First-principles data

Task: estimate the HSE06+D3(BJ) result for CoRh3O8 (R-3m).
Answer: density of states within about 0.4 eV of the Fermi energy 0.180 states/eV per atom, spin polarization around the Fermi energy -95.87 % and largest single-site spin moment (m_max) 0.643 μB

Task: estimate the r²SCAN+rVV10 result for MnIrBr6 (R-3).
Answer: density of states within about 0.4 eV of the Fermi energy 0.647 states/eV per atom and largest single-site spin moment (m_max) 4.439 μB

Q: What does HSE06 give for AuAg4In (Pm)?
A: The density of states within about 0.4 eV of the Fermi energy is 0.235 states/eV per atom.

Q: What does PBEsol give for HfInN2 (P4/mmm)?
A: The density of states within about 0.4 eV of the Fermi energy is 0.277 states/eV per atom, the maximum zone-centre vibrational frequency of the computational cell is 493.7 1/cm and the formation energy referenced to the Fm-3m phases of HfN and InN is 196.6 meV/atom.

Q: What does SCAN give for Cr3Si-type Ti3Pt?
A: The density of states within about 0.4 eV of the Fermi energy is 1.166 states/eV per atom.

Q: What does PBEsol give for ordered Ba0.5Sr0.5Mg2Ag3 (P6/mmm) (biaxially strained by +3% in the (10-10) plane)?
A: The density of states within about 0.4 eV of the Fermi energy is 0.478 states/eV per atom and the ⟨σ∥⟩ (tension positive) is 2.710 GPa.

Task: estimate the HISS result for Ba2SrCu6Ga3 (C2/m) (remark: doubtful).
Answer: density of states within about 0.4 eV of the Fermi energy 0.448 states/eV per atom

Task: estimate the LDA result for TaNi2Al3 (P4/mmm).
Answer: density of states within about 0.4 eV of the Fermi energy 0.410 states/eV per atom

Q: What does PBEsol give for InSi (Cmcm)?
A: The density of states within about 0.4 eV of the Fermi energy is 0.422 states/eV per atom and the maximum zone-centre vibrational frequency of the computational cell is 394.3 1/cm.

Task: estimate the HSE06 result for Ca2IrAgN (P4/mmm).
Answer: density of states within about 0.4 eV of the Fermi energy 0.341 states/eV per atom and maximum zone-centre vibrational frequency of the computational cell 879.6 1/cm

Task: estimate the HSE06 result for ordered Sr0.5Ca0.5N2 (C2).
Answer: density of states within about 0.4 eV of the Fermi energy 0.353 states/eV per atom

Q: What does PBEsol give for Co3RhSi8 (Pm-3m)?
A: The density of states within about 0.4 eV of the Fermi energy is 0.325 states/eV per atom, the maximum zone-centre vibrational frequency of the computational cell is 445.6 1/cm and the formation energy referenced to the Fm-3m phases of CoSi2 and RhSi2 is 7.747 meV/atom.

Task: estimate the r²SCAN result for Ta2MnFeRu4 (I4/mmm).
Answer: density of states within about 0.4 eV of the Fermi energy 0.505 states/eV per atom, spin polarization around the Fermi energy 32.63 %, Hill-averaged shear modulus GH 115.5 GPa, Hill Young's modulus EH 299.0 GPa, maximum zone-centre vibrational frequency of the computational cell 269.4 1/cm and largest single-site spin moment (m_max) 3.795 μB

Q: What does PBEsol+SOC give for Fe4Pd6ZnAg (I4/mmm)?
A: The density of states within about 0.4 eV of the Fermi energy is 0.722 states/eV per atom, the largest single-site spin moment (m_max) is 3.011 μB and the max. abs. orbital moment on a single atom is 0.074 μB.

Task: estimate the r²SCAN result for Pd3PtNi4Ge2Si2 (I4mm).
Answer: density of states within about 0.4 eV of the Fermi energy 0.188 states/eV per atom, maximum zone-centre vibrational frequency of the computational cell 426.3 1/cm and formation energy referenced to the P4mm phases of Pt2Ni2GeSi and Pd2Ni2GeSi -2.197 meV/atom

Q: What does PBEsol give for NbCo5 (Cmmm)?
A: The density of states within about 0.4 eV of the Fermi energy is 1.148 states/eV per atom, the spin polarization around the Fermi energy is -33.27 %, the maximum zone-centre vibrational frequency of the computational cell is 280.1 1/cm and the largest single-site spin moment (m_max) is 1.247 μB.